Calculated properties

HSE06 hybrid DFT predicts that Bi2Cs2O5 [#1] has a computed direct band gap of 3.44 eV.
r²SCAN+D4 gives Nb3Se2 [#139] a mean atomic volume of 19.8 Å^3/atom.
r2SCAN meta-GGA predicts that LaPt3Zn2 [P6/mmm] has a modulus of rigidity of 72 GPa and a Young's modulus of elasticity of 188 GPa.
HSE06 hybrid DFT predicts that Cu2Y5Te2 [#64] has a computed electronic band gap of 0.00 eV.
revTPSS predicts that Cu3BaSi2 [#12] has a crystal density of 6.14 g/cm3 and a DOS at E_F of 0.46 per eV per atom.
r²SCAN+U gives columbite-type NiV2O6 [Pbcn] a bulk modulus B of 168 GPa.
RPBE gives Pd4Te [#43] (remark: +3.56 eV on another face) an OOH adsorption energy (RPBE) of 4.24 eV.
DD-RSH-CAM with spin-orbit coupling gives SnSi15S32 [I-4] a computed electronic band gap of 4.68 eV.
r2SCAN meta-GGA gives the neutral Cd vacancy in CdKAs [#194] (Cd-rich) an energy of formation of 1.96 eV.
r2SCAN meta-GGA predicts that K2EuWO4(PO4) [Ibca] has a ΔH_f of -2.67 eV/atom.
r2SCAN meta-GGA predicts that Hf2ZrAlN [Cmcm] has a magnetic moment of 0.00 Bohr magnetons per atom.
r2SCAN meta-GGA gives the (25-70) face of Tl3AsO4 [#173] a surface energy γ of 0.17 J/m2.
r²SCAN+rVV10 gives GaZnAgSe3 [#8] a ΔH_f of -0.60 eV/atom.
r2SCAN meta-GGA predicts that AgCu4Zr [#216] has a crystal density of 9.03 g/cm3, an energy relative to competing phases of -23 meV atom⁻¹, an energy of cohesion of 4.18 eV/atom and a DOS at E_F of 0.61 per eV per atom.
r2SCAN meta-GGA gives Y2Pd5Au5 [C2/m] a crystal density of 13.32 g/cm3, an energy relative to competing phases of 30 meV atom⁻¹, an energy of cohesion of 4.43 eV/atom and a DOS at E_F of 0.28 per eV per atom.
the study of adsorption in HSE06+D4 (starting from r²SCAN's structures) predicts that the (011) face of InCu5Ca [#62] has an energy of adsorption of COOH from the D4-corrected HSE06 hybrid functional of -2.07 eV, an energy of adsorption of HCOO from the D4-corrected HSE06 hybrid functional of -3.11 eV and an E_ads(COOH) − E_ads(HCOO) (HSE06+D4) of 1.044 eV.
derived from HSE06, and from the study of self-trapping (r²SCAN, with the carrier's self-interaction removed), with any spin-orbit correction predicts that Ti3GeO8 [C222] has a computed E_g (incl. any SOC shift) − STH level depth of 2.39 eV.
DFT (PBEsol) predicts that Bi2SnHg [#59] has a magnetic moment of 0.00 Bohr magnetons per atom.
r²SCAN (on a learned potential's structures, which DFT didn't relax again where its forces were small, with any size correction from that potential's own relaxations) predicts that Sr3V5O12 [Ia-3d] has an oxygen vacancy migration energy for three-dimensional diffusion of 1.14 eV.
DD-RSH-CAM with spin-orbit coupling gives SrGeSe2 [Pmc21] a computed lowest direct band-to-band transition energy minus band gap in DD-RSH-CAM of 0.03 eV.
r2SCAN meta-GGA predicts that Al6Ca4O12S [#217] has a bulk modulus B of 95 GPa.
r2SCAN meta-GGA gives Zr2V2FeCo [Amm2] (remark: 36% if the elements aren't told apart) an area fraction of the dominant facet family in the Wulff shape of 25.7 %.
r²SCAN+rVV10 predicts that NbWB2 [Amm2] has a magnetic moment of 0.00 Bohr magnetons per atom.
the Bethe-Salpeter equation (on r²SCAN's bands) predicts that In2HfI6 [R-3] (gap: HSE06) has a BSE binding energy of the lowest singlet exciton of 0.438 eV, an energy separation from S_1 to the first bright excitonic state of 0.000 meV, a splitting between the lowest singlet and the first non-dark singlet of 0.000 meV, a total oscillator strength per unit volume of the lowest-energy bright exciton of 1.76 per nm³, a polarization-maximized oscillator strength of the lowest bright excitonic transition of 2.6 per nm³ and an energy of the lowest singlet exciton relative to the lowest triplet of 82.0 meV.
HSE06 hybrid DFT gives half-Heusler BiNiY a computed direct band gap of 1.19 eV and a bandgap calculated with spin–orbit coupling (SOC) of 0.16 eV.
DD-RSH-CAM with spin-orbit coupling gives Sn3Zn3Cu6Se4S8 [#8] a computed electronic band gap of 1.21 eV.
r2SCAN meta-GGA predicts that the (11-23) face of Ru2ZrBa3O9 [#194] has a surface energy γ of 1.30 J/m2.
r2SCAN meta-GGA predicts that the (001) face of Pd5MnMg2 [#55] has a surface energy γ of 1.44 J/m2.
r2SCAN meta-GGA gives NiYSi [#62] a crystal density of 5.73 g/cm3, an energy relative to competing phases of 9 meV atom⁻¹, an energy of cohesion of 5.31 eV/atom and a DOS at E_F of 0.55 per eV per atom.
r2SCAN meta-GGA predicts that the neutral O vacancy in siliceous ferrierite (SiO2) [#71] has a net moment change per monovacancy (ΔM_vac) of 0.00 μ_B.
r2SCAN meta-GGA gives the (113) face of CuNi12Ge3 [#123] a surface energy γ of 1.91 J/m2.
r2SCAN meta-GGA gives the (110) surface of Sr2SnS4 [Ama2] a surface energy γ of 0.36 J/m2.